Simulation summary

Crystal; Space group; Case; Theory; Result; expt.
Cu₂PdCo₂; C2/m; parallel magnetic moments; r²SCAN; largest single-site spin moment (m_max) 1.943 μB; -
β-plutonium(III) oxide; -; +3.6% uniaxial deformation along [112̄0], cell otherwise fixed; GGA-PBEsol; "largest single-site spin moment (m_max) 4.226 μB; σ_uniaxial (tensile > 0) 7.421 GPa"; unstrained Pu2O3 (β, hexagonal La2O3 type, P-3m1): ordered moment = 0.85 μB (for Pu)